Calculated properties

Nb on Hf's site next to a vacancy of O in monoclinic HfO2 in P21/c (charge 0, spin 1/2, on the O site with 4 Hf at a mean 2.20 Å, about C1 symmetry, nucleus: Hf with 6 O at 2.06 to 2.19 Å, 3.35 Å from the atom with the most spin) was studied in DD-PBE0 on HSE06 geometries, where its Voronoi spin population of the atom equals -0.008 electrons.

Within DFT (PBEsol), P replacing Ru at the coincidence heterointerface of RuAl(110) and the Si-terminated (111) face of 3C-SiC (A = 1.64 nm² per solute, coincidence lattice of 13:20 surface meshes, azimuthal rotation 16.1°, SiC strained by 0.8% and -1.3%) (remark: not checked against measurements; an idealized interface, with no sites tried inside the SiC) is found to have a solute binding energy at the most stable site relative to a substitutional site in bulk RuAl, negative if bound of -0.90 eV.

Within HSE06 hybrid DFT, a pair made of a lithium dopant on a zinc site and a tungsten dopant on an indium site in monoclinic InGaZnO₄ (IGZO) in P2/m (Ga and Zn ordered in rows, charge +1, spin 1/2, on the In site with 6 O at a mean 2.19 Å, about C1 symmetry, nucleus: In with 6 O at 2.13 to 2.29 Å, 3.34 Å from the atom with the most spin) (remark: sensitive to the k-mesh) is found to have an e²Qq/h of ¹¹⁵In of 173 MHz, an electric field gradient asymmetry parameter of 0.59, a Voronoi spin population of the atom of 0.017 electrons, a site-projected net spin of s character (PAW sphere) of 0.014 electrons, a p contribution to the site's PAW-sphere spin magnetisation of 0.005 electrons and a Nd↑ − Nd↓ in the atom's PAW sphere of 0.001 electrons.

Within harmonic transition-state theory on RPBE//rev-vdW-DF2, acac(ads) + HI(ads) → Hacac(ads) + I(ads) on Cu(111) (Hacac: acetylacetone (enol), acac: acetylacetonate) (remark: no saddle, as the path falls straight to the products) is found to have a log10 of the forward rate constant in s⁻¹ at 200 °C, per site at unit coverages of 7.6, a log10 of the forward rate constant in s⁻¹ at 300 °C, per site at unit coverages of 8.2, a log10 of the forward rate constant in s⁻¹ at 400 °C, per site at unit coverages of 8.6 and a log10(k_rev/s⁻¹) at 300 °C, per site at unit coverages of -6.4.

molybdenum-doped GeO₂ in the rutile (P42/mnm) structure (Mo on 6.25% of Ge sites, 2.2×10²¹ Mo atoms per cm³) (regularly spaced neutral dopants, constrained to the pristine r2SCAN cell) was studied in r2SCAN meta-GGA (remark: not checked against measurements), where its mean stress-free linear lattice strain equals 0.517 %, its lattice strain Δc/c₀ at zero stress equals 0.784 %, its relative change in lattice parameter perpendicular to c at zero stress equals 0.384 %, its dopant-induced linear strain normalized to dopant density equals 2.31 Å³ and its calculated bandgap variation arising from impurity-induced lattice strain alone equals -0.233 eV.

The reaction Al-O-H* + ZrCl4 → Al-O-ZrCl3* + HCl (next cycle's ligand exchange; following O-H* + AlMe3 → O-AlMe2* + CH4 and then O-AlMe2* + H2O → O-AlMe(OH)* + CH4 and then O-AlMe(OH)* + H2O → O-Al(OH)2* + CH4; the grafted Al is bonded to one O and one OH of the surface) on α-cristobalite SiO2(101) with 4.9 single silanols per nm² (1.63 nm² cell) was studied in r²SCAN+rVV10 (remark: the starting surface has a lower form; charges from the smooth valence density), where its Bader charge on the reacting O atom in the transition state equals -1.39 e, its Bader charge on the reacting H atom in the transition state equals 0.45 e, its Bader charge on the reacting Zr atom in the transition state equals 2.48 e and its Bader charge on the reacting Cl atom in the transition state equals -0.44 e.

Within r²SCAN ΔSCF on r²SCAN+rVV10 geometries, a surface Zn atom (bonded to 4 O; 1.3 Å below the adsorbate-free surface's top heavy atom; one of 2 alike) beside intact adsorbed NH3 on (0001) face of wurtzite-structure ZnO after hydroxylation, carrying 5.6 OH bridges per nm² (adsorbate coverage of 0.92 per nm²) (remark: the slab has an unscreened polarization field; a bond of the surface opens) is found to have a final-state component of the Zn 2p3/2 CLS (referenced to the substrate line) of 0.20 eV.

the reactant complex of the gas-phase ligand exchange Ta(CH3)2Br3 + Al(CH3)3 → Ta(CH3)3Br2 + Al(CH3)2Br (singlet) was studied in ωB97M-V//ωB97X-D3(BJ) (remark: not checked against measurements), where its relative enthalpy at 298 K (vs. separated reactants) equals -31.1 kJ mol⁻¹.

Within rev-vdW-DF2, the band of the symmetric Ru-C stretch of CH2 bonded to C and two Ru (mixed with the skeletal bend at CH2 bonded to C and two Ru; one mode per cell) at the reacting site after the step ZnEt2 → ZnEt* + Et* on O/Ru(0001) at θ = 1/4 ML, hcp hollow sites, (2×2) (in-plane cell area of 1.0 nm²) (remark: the product may have lower forms) is found to have an average length of the stretching bonds of 2.205 Å.

gaseous Cr(CO)3(PH3) (name: tricarbonyl(phosphine)chromium) was studied in ωB97M-V//ωB97X-D3(BJ) (remark: not checked against measurements), where its adiabatic EA equals 1.06 eV.

Within LDA on PBEsol geometries, a random distribution of Pd on the Al sublattice of cubic Al (aluminum) in Fm-3m (defect-to-lattice-site ratio 12.0:100) is found to have a density of states at the Fermi level of 0.37 states/(eV atom).

one H2 molecule on free-standing monolayer 1H-MoSe2 with O in place of one Se of the upper face (upper-face physisorption minimum) was studied in HSE06-D3(BJ) on r²SCAN+rVV10 geometries, where its calculated E_gap(Γ) for a sheet supercell of 81 atoms equals 1.89 eV.

Within r²SCAN on HSE06 geometries, Al on Ga's site next to B on Ga's site in wurtzite GaN in P63mc (charge +1, spin 1/2, about Cs symmetry, nucleus: Al with 4 N at 1.88 to 1.89 Å, part of the defect, 1.89 Å from the atom with the most spin) (remark: the isotropic part lacks core polarization) is found to have an isotropic ²⁷Al HFCC of -28.9 MHz and a ²⁷Al dipolar hyperfine coupling b (A∥ = a_iso + 2b) of 0.81 MHz.

the gas-phase ligand exchange Pt(CH3)3Cp + AlH3 → PtH(CH3)2Cp + AlH2(CH3) was studied in ωB97X-D3(BJ), where its molar reaction entropy ΔrS at T = 298 K and p = 1 bar equals 27.4 J/(mol K).

Within r²SCAN+rVV10, an isolated In adatom on the clean, W-terminated WC(0001) surface is found to have a shortest interatomic distance to W at the equilibrium adsorption site (lowest in energy) of 3.05 Å, a height above the topmost atom of the clean surface at the most stable adsorption site of 2.55 Å, a Bader charge q in the most favorable site of 0.25 e and an adatom local spin magnetic moment, magnitude, by Hirshfeld analysis at the energetically most favorable site of 0.00 μ_B.

Within rev-vdW-DF2, SiH₃SiHSiH₃(ads) on (Co,Si)-terminated CoSi(100) with CH₂CHCH₂(ads) already present at 3.4 nm⁻² (in-plane cell area 1.17 nm²) (remark: this method missed its lab check on clean surfaces; the layer rearranges into a higher form than its reference, and a lower one may exist) is found to have a ΔEf [SiH₄(g)/H₂(g) reference] of -1.15 eV and a coverage-induced change in adsorption energy from the clean surface (positive if weaker) of 2.35 eV.